First-principles data

When a surface Zr atom (bonded to 8 O; 1.6 Å below the adsorbate-free surface's top heavy atom) beside reacted acetylacetone (enol) (split into C5H7O2 (on Zr) and H (on O)) on hydroxylated monoclinic ZrO2 (-111) facet with 4.5 μ-OH groups per nm² (areal coverage of 0.75 per square nanometer) is calculated with r²SCAN ΔSCF on r²SCAN+rVV10 geometries (remark: its lab check passed, but had no case like this; its calibration, in a metal, may not carry over; other products may be lower; less sure for a transition metal in a compound), the Zr 3d5/2 core-electron binding energy (CEBE) from the adsorbate-free substrate's vacuum level on a scale anchored to one measured line is 186.43 eV.